Calculated properties

We ran r2SCAN+rVV10 on ZrLu2S5 [C2/m] and found that its shear modulus is 30 GPa and its Young's modulus is 75 GPa.

When Ba3Si4P6 [P21/m] is calculated with DFT-r2SCAN, the shear modulus is 34 GPa and the Young's modulus is 86 GPa.

When PtSe [P42/m] is calculated with DFT-r2SCAN, the shear modulus is 40 GPa and the Young's modulus is 109 GPa.

We ran r2SCAN+U on V2NbTaLa2Ca2O12 [Pc] and found that its shear modulus is 80 GPa and its Young's modulus is 205 GPa.

When Ni4TaNb3Sb4O24 [P2] is calculated with r2SCAN+U, the shear modulus is 96 GPa and the Young's modulus is 249 GPa.

We ran DFT-r2SCAN on RhAgS2 [R-3m] and found that its shear modulus is 25 GPa and its Young's modulus is 70 GPa.

When Ta2SmLaO8 [P2] is calculated with DFT-r2SCAN, the shear modulus is 69 GPa and the Young's modulus is 180 GPa.

We ran r2SCAN+rVV10 on ReHfK2O6 [P-6m2] and found that its shear modulus is 43 GPa and its Young's modulus is 114 GPa.

We ran DFT-r2SCAN on RuCoSiP [Pmn21] and found that its shear modulus is 126 GPa and its Young's modulus is 318 GPa.

We ran r2SCAN+rVV10 on Sr4SiAs4 [P-43n] and found that its shear modulus is 31 GPa and its Young's modulus is 77 GPa.

We ran DFT-r2SCAN on YInTe2 [R-3m] and found that its shear modulus is 21 GPa and its Young's modulus is 51 GPa.

When Ta2ThSrO8 [C2] is calculated with DFT-r2SCAN, the shear modulus is 61 GPa and the Young's modulus is 160 GPa.

We ran r2SCAN+rVV10 on GaCsSb2 [Pna21] and found that its shear modulus is 13 GPa and its Young's modulus is 33 GPa.

When Cd2CuZr6 [P-62m] is calculated with DFT-PBEsol, the shear modulus is 29 GPa and the Young's modulus is 80 GPa.

When InCo2Sc [Fm-3m] is calculated with DFT-r2SCAN, the shear modulus is 76 GPa and the Young's modulus is 182 GPa.

When Co2CdBa3O6 [C2] is calculated with r2SCAN+U, the shear modulus is 27 GPa and the Young's modulus is 73 GPa.